Task: estimate the DFT-HSE06 result for Na2AgTl3S6 in C2/m (+0.75% biaxial strain in the (001) plane).
Answer: calculated lowest direct bandgap 1.052 eV, strain energy 0.791 meV/atom and average in-plane normal stress (+ tensile, − compressive) 0.792 GPa

Q: What does PBE0@PBE give for rocksaline MgMoN2?
A: The calculated lowest direct bandgap is 2.997 eV.

Task: estimate the PET-MAD-S 1.6 (machine-learned potential) result for cesium technetium chloride (CsTcCl6) in No. 166.
Answer: elastic stiffness constant C11 21.89 GPa, elastic stiffness constant C12 12.65 GPa, elastic stiffness constant C13 7.01 GPa, elastic stiffness constant C33 28.40 GPa and elastic stiffness constant C44 -0.25 GPa

Q: What does DFT-PBEsol give for CeBiO2Te in No. 11?
A: The density of states within about 0.2 eV of the Fermi energy is 1.529 states/eV per atom, the spin polarization near EF is 82.35 % and the largest local spin magnetic moment μ_spin is 0.723 μ_B.

Task: estimate the HISS+SOC result for GaAl3P3As in R3m.
Answer: mean atomic volume 20.8 Å³/atom

Task: estimate the DFT-PBEsol result for Cr4Al2SiC in P-6m2.
Answer: magnetic moment 0.24 μB per atom

Task: estimate the DFT-r2SCAN result for K2MnGeF6 in R-3 (+2% biaxial strain in the (0001) plane).
Answer: magnetic moment 0.50 μB per atom

Task: estimate the DFT-PBEsol result for the Nb-Ru-Al compound NbRu2Al3 in No. 123.
Answer: density of states within about 0.2 eV of the Fermi energy 0.742 states/eV per atom

Task: estimate the DFT-PBEsol result for the Co-Ni-Al compound CoNiAl2 in No. 11.
Answer: bulk modulus 162 GPa

Task: estimate the rev-vdW-DF2 result for tungsten molybdenum selenide (WMo2Se6) in No. 187.
Answer: formation enthalpy -0.63 eV/atom

Q: What does DFT-r2SCAN give for a sheet of InGa2TeSe2 (+2% uniaxial strain in its plane, at right angles to a shortest lattice vector)?
A: The hole effective mass (harmonic mean over directions) is 0.256 mₑ, the strain energy is 2.337 meV/atom and the uniaxial stress as force per unit width (positive for tension) is 1.160 N/m.

Q: What does DFT-HSE06 give for cesium rubidium gold antimonide (CsRb2Au3Sb2) in No. 166?
A: The calculated lowest direct bandgap is 1.685 eV and the median optical transition energy is 3.777 eV.